Calculated properties

single-silanol-terminated (101) surface of α-cristobalite SiO2 with a hydroxyl density of 4.9 nm⁻², etch step (*O)3SiBr + HF(g) → (*O)3SiF + HBr(g) (HF replacing Br), cell area 1.63 nm² by HSE06-D3(BJ)//r2SCAN+rVV10 with a CCSD(T) cluster correction (remark: r2SCAN+rVV10 missed its lab check on barriers) → activation barrier (from the adsorbed state) 1.87 eV